{"compound": "Mg2PCl", "space_group": "P-6m2", "system": "(11-20) surface, 6.7 Å film", "method": "DFT-PBE", "electron affinity (EA) [eV]": 3.3}
{"compound": "AlTaO4 (aluminium tantalate)", "space_group": "I4_1md", "system": "(110) facet, 9.2 Å film", "method": "DFT-PBE", "electron affinity (EA) [eV]": 4.9}
{"compound": "MoSSe", "system": "2D sheet", "method": "HSEsol", "remark": "doubtful", "electron affinity (EA) [eV]": 4.3}
{"compound": "YTeF", "space_group": "P4/nmm", "system": "(100) surface, 12.2 Å film", "method": "PBE0@PBE", "electron affinity (EA) [eV]": 2.9}
{"compound": "SnGe4STe4(11-20) surface", "space_group": "R3m", "system": "4.2 Å film", "method": "DFT-HSE06", "electron affinity (EA) [eV]": 3.7}
{"compound": "Na2PdC2(11-20) surface", "space_group": "P-3m1", "system": "6.7 Å film", "method": "DFT-PBEsol", "electron affinity (EA) [eV]": 3.5}
{"compound": "Ga6TeSe3S2", "space_group": "Cm", "system": "sheet, 1 layer", "method": "HSE06@PBE", "remark": "doubtful", "electron affinity (EA) [eV]": 3.6}
{"compound": "Sb2Se2Te", "system": "2D sheet, under +1.5% of biaxial strain in its plane", "method": "revPBE", "remark": "doubtful", "electron affinity (EA) [eV]": 4.4}
{"compound": "SnGe2", "space_group": "C2/m", "system": "(100) surface, 12.6 Å film, hydrogen-capped", "method": "PBE+D3(BJ)", "electron affinity (EA) [eV]": 4.1}
{"compound": "ordered Ge0.25Si0.75(100) surface", "space_group": "Fmm2", "system": "5.8 Å film, hydrogen-capped", "method": "DFT-PBEsol", "electron affinity (EA) [eV]": 3.5}
{"compound": "ScAlO3", "space_group": "R3c", "system": "(11-20) surface, 10.2 Å film", "method": "DFT-PBEsol", "electron affinity (EA) [eV]": 2.8}
{"compound": "Ga2AlAs3(11-20) surface", "space_group": "P3m1", "system": "8.0 Å film", "method": "HSE06@PBE", "electron affinity (EA) [eV]": 3.8}
{"compound": "Si2GeSn", "space_group": "P3m1", "system": "(11-20) surface, 6.2 Å film, hydrogen-capped", "method": "HSEsol", "electron affinity (EA) [eV]": 2.8}
{"compound": "Y2GaAlN4", "space_group": "Cm", "system": "(010) surface, 3.5 Å film", "method": "DFT-PBEsol", "electron affinity (EA) [eV]": 2.0}
{"compound": "ZrOSe(001) surface", "space_group": "P2_13", "system": "8.7 Å film", "method": "DFT-PBE", "electron affinity (EA) [eV]": 3.1}
{"compound": "w-BN", "space_group": "P63mc", "system": "(10-10) surface, 6.6 Å film", "method": "revPBE", "electron affinity (EA) [eV]": 1.1, "expt.": "BN (cubic, F-43m): electron affinity -0.3 eV"}